Compound, Space group, Method, Remark, Mean atomic volume [A^3/atom]
Rb2WF4Cl2, P4/mmm, PET-MAD-S 1.6 (machine-learned potential), doubtful: it relaxed to a cell whose proportions differ from the given one's by over 8%, 21.0
In5P4As, Imm2, PBE, -, 27.0